DFT results

BiAsTe3 (space group P21/m) by PET-OMat-S (machine-learned potential) → E_form -0.08 eV atom⁻¹
trigonal Nb3CrAl2C2 (space group No. 156) by MS0 → E_form -0.35 eV atom⁻¹
Zr6AlGaP (space group P-6) by HSE06 → E_form -0.76 eV atom⁻¹
CuAu-ordered CuGaS2 (space group P-4m2) by RPA@r2SCAN → E_form -0.80 eV atom⁻¹
tetragonal Sc5Al3 (space group No. 140) by PET-OMat-S (machine-learned potential) → E_form -0.34 eV atom⁻¹
orthorhombic MnPt5 (space group No. 65) by LDA (remark: doubtful: it includes the strain energy of another functional's geometry) → E_form -0.14 eV atom⁻¹
tetragonal In2Al2PSb3 (space group No. 115) by PET-OMat-S (machine-learned potential) → E_form -0.14 eV atom⁻¹
Hf3TaP4 (space group P3m1) by BEEF-vdW → E_form -1.10 eV atom⁻¹
tetragonal Ti2WB2 (space group No. 127) by RPA@r2SCAN (remark: doubtful: it includes the strain energy of another functional's geometry) → E_form -0.63 eV atom⁻¹
RuIr2Si2 (space group P-3m1) by RPA@r2SCAN (remark: doubtful: it includes the strain energy of another functional's geometry) → E_form -0.48 eV atom⁻¹
Ta2SiC (space group P63/mmc) by RPA@r2SCAN → E_form -0.58 eV atom⁻¹
tetragonal Rb2TiWN4 (space group No. 82) by r2SCAN+SOC → E_form -0.98 eV atom⁻¹